Formula  Symmetry  System  Functional  Remark  Result  experiment
ScAlO3  -  (010) thin film, ~8 Å thick, indexed on the ordered crystal's axes, outermost Sc replaced by Ga  SOGGA  -  electron affinity χ 3.46 eV  -
tetragonal Mn2Fe4Ga2C  P4/mmm  -  N12  doubtful: it includes the strain energy of another functional's geometry  enthalpy of formation -0.17 eV per atom  -
orthorhombic La4Ni3Sb8  Fmm2  Cd at the Sb position (site 3 of 3), 1 out of 16  DFT (PBEsol)  -  density of states within about 0.4 eV of the Fermi energy 0.588 states/eV per atom  -
rhombohedral SbP3  R3  -  DFT (PBEsol)  -  volume per atom 21.6 A^3/atom  -
TiV2Se6  -  free-standing 2D crystal  HISS  -  maximum local spin moment 1.799 μ_B  -
Cr3Si-type Nb3Rh  -  W at the Nb position, 16.7% W doping  optB88-vdW  -  density of states within about 0.4 eV of the Fermi energy 1.008 states/eV per atom  -
Ti5Se4  I4/m  (001) surface, 3.4 Å film  hybrid DFT (HSE06)  -  E_vac − E_VBM 3.65 eV  -
monoclinic SnPbGe3Si  Cm  -  SevenNet-l3i5 (machine-learned potential)  -  isotropic aggregate VS 1.796 km s⁻¹; Debye characteristic temperature from elastic data 198.4 K  -
In3GaSe4  Pm  -  r²SCAN+D3(BJ)  -  mean layer spacing 8.320 angstrom  -
orthorhombic Ag3AsS4  Pmn21  -  r²SCAN+D3(BJ)-ATM  -  calculated VBM–CBM gap 1.00 eV  -
tetragonal Ba2O(100) surface  P4/nmm  12.6 Å slab  AM05  doubtful: it includes the strain energy of another functional's geometry  specific surface energy 0.38 J/m^2  -
triclinic Ca4GeTe3S2  P1  -  TPSS  -  calculated VBM–CBM gap 1.78 eV  -
NaCl-type ZnSe  -  -  DFT (PBEsol)  -  bulk modulus 82 GPa  ZnSe (zincblende, F-43m): bulk modulus = 62.4 GPa
monoclinic LuSeO3F(100) surface  P21/m  8.5 Å slab  TM  -  E_vac − E_VBM 7.39 eV  -
orthorhombic Sc2CoAs(110) surface  Amm2  7.8 Å slab  DFT (r2SCAN)  -  E_vac − E_VBM 3.81 eV  -
orthorhombic Fe3N2(100) surface  Pnma  8.5 Å slab  HISS  doubtful  electron work function 3.48 eV  -